First-principles data

NbCaNO2 (space group P4mm) by rSCAN (remark: doubtful) => direction-averaged hole mass mh (harmonic mean) 1.104 m_0
TaAlCa2O6 (space group Fm-3m) by GAM => direction-averaged hole mass mh (harmonic mean) 1.202 m_0, GH 97.22 GPa, VRH-averaged elastic modulus E 245.7 GPa, elastic stiffness c11 288.1 GPa, elastic stiffness c12 116.1 GPa
AuLaS2 (space group Pnnm) by BEEF-vdW (remark: doubtful) => direction-averaged hole mass mh (harmonic mean) 0.847 m_0
Hg3BeTeS3 (space group R3m) by r²SCAN+SOC (remark: doubtful) => direction-averaged hole mass mh (harmonic mean) 0.289 m_0
Cs6B2SO5 (space group Pm) by DFT (PBEsol) (remark: doubtful) => direction-averaged hole mass mh (harmonic mean) 4.645 m_0
Cu2NaKTeSe (space group C2/m) by DFT (PBEsol) (remark: doubtful: the gap is so narrow that the bands may be inverted) => direction-averaged hole mass mh (harmonic mean) 0.121 m_0
InAl3Ba2O8 (space group P3) by r2SCAN meta-GGA (remark: doubtful) => direction-averaged hole mass mh (harmonic mean) 2.985 m_0
CaSrGe2TeS3 (space group Pm) by MS-B86bl (remark: doubtful) => direction-averaged hole mass mh (harmonic mean) 1.525 m_0
Al6BP7 (space group R3m) by TASK => direction-averaged hole mass mh (harmonic mean) 0.415 m_0
Be2Li3NaS4 (space group Cm) by optB88-vdW => direction-averaged hole mass mh (harmonic mean) 0.999 m_0
Au2HgSiS2Se2 (space group C2) by DFT (PBEsol) (remark: doubtful) => direction-averaged hole mass mh (harmonic mean) 0.889 m_0
InLuSe2 (space group R-3m) by r2SCAN meta-GGA => direction-averaged hole mass mh (harmonic mean) 0.222 m_0
BiIn2LaTeS3 (space group Pm) by LMBJ (remark: doubtful) => direction-averaged hole mass mh (harmonic mean) 0.162 m_0
AlIn4PAs4 (space group I-4m2) by r2SCAN meta-GGA => direction-averaged hole mass mh (harmonic mean) 0.115 m_0
Sn4AsI3Br2 (space group C2/m) by r2SCAN meta-GGA => direction-averaged hole mass mh (harmonic mean) 0.131 m_0, highest zone-center phonon frequency of the computed cell 159.4 cm-1, mixing energy relative to Sn4AsI5 and Sn4AsBr5 in the C2/m structure 0.066 meV/atom
BeBa3N2Se (space group P4/mmm) by mBEEF => direction-averaged hole mass mh (harmonic mean) 0.891 m_0
ZrLiNO (space group Pmmn) by DFT (PBEsol) (remark: doubtful) => direction-averaged hole mass mh (harmonic mean) 0.455 m_0
Mg2RbCsSb2 (space group P4mm) by r2SCAN meta-GGA => direction-averaged hole mass mh (harmonic mean) 0.524 m_0
HgCu2SiS4 (space group Pc) by DFT (PBEsol) => direction-averaged hole mass mh (harmonic mean) 0.424 m_0, GH 29.87 GPa, VRH-averaged elastic modulus E 79.95 GPa, Hill-averaged Poisson ratio 0.338, longitudinal wave velocity of the polycrystalline aggregate 4.781 km s⁻¹
TeSe3O (space group P1) by r2SCAN meta-GGA => direction-averaged hole mass mh (harmonic mean) 1.071 m_0
SnCu2BeSe3S (space group P1) by DFT (PBEsol) (remark: doubtful: the gap is so narrow that the bands may be inverted) => direction-averaged hole mass mh (harmonic mean) 0.307 m_0
LuHOSe (space group P21/m) by DFT-LDA (remark: doubtful) => direction-averaged hole mass mh (harmonic mean) 0.726 m_0
CdLiCsS2 (space group P3m1) by PBEsol+D3(BJ) => direction-averaged hole mass mh (harmonic mean) 0.649 m_0
CsKAuP (space group P21/m) by DFT (PBEsol) (remark: doubtful) => direction-averaged hole mass mh (harmonic mean) 1.363 m_0
RbMg4Sb3 (space group P4/mmm) by DFT (PBEsol) => direction-averaged hole mass mh (harmonic mean) 0.520 m_0, GH 11.89 GPa, VRH-averaged elastic modulus E 30.44 GPa, elastic stiffness c11 61.25 GPa, elastic stiffness c12 9.62 GPa
NaSbOCl4 (space group C2/m) by DFT-LDA (remark: doubtful) => direction-averaged hole mass mh (harmonic mean) 1.442 m_0
NaLiTa2S4 (space group P-3m1) by SCAN => direction-averaged hole mass mh (harmonic mean) 0.585 m_0
InSc3GaN5 (space group Imm2) by DFT (PBEsol) (remark: doubtful) => direction-averaged hole mass mh (harmonic mean) 0.453 m_0
Al3PAsSb (space group Cm) by r2SCAN meta-GGA => direction-averaged hole mass mh (harmonic mean) 0.261 m_0
Sn4Ca4Sr3Ba (space group Pm) by DFT (PBEsol) (remark: doubtful: the gap is so narrow that the bands may be inverted) => direction-averaged hole mass mh (harmonic mean) 0.336 m_0
Zn3LiRbO4 (space group Cm) by DFT (PBEsol) => direction-averaged hole mass mh (harmonic mean) 1.044 m_0, GH 41.15 GPa, VRH-averaged elastic modulus E 107.1 GPa, Hill-averaged Poisson ratio 0.301, longitudinal wave velocity of the polycrystalline aggregate 5.277 km s⁻¹
B2NP (space group Pmc21) by GFN1-xTB (tight binding) => direction-averaged hole mass mh (harmonic mean) 0.489 m_0, GH 197.8 GPa, VRH-averaged elastic modulus E 464.8 GPa, Hill-averaged Poisson ratio 0.175, empirically estimated Vickers hardness 29.87 GPa